First-principles data

monoclinic ZrO<sub>2</sub>, lanthanum–carbon defect pair (La<sub>Zr</sub>–C<sub>O</sub>), charge 0, spin 1/2, on the O site with 4 Zr at a mean 2.21 Å, about C1 symmetry, nucleus: Zr with 6 O at 2.02 to 2.39 Å and 1 C at 2.15 Å, 2.15 Å from the atom with the most spin; HSE06 (remark: the isotropic part is numerically unsure by about 3 MHz; the isotropic part lacks core polarization); isotropic ⁹¹Zr hyperfine coupling a 9.93 MHz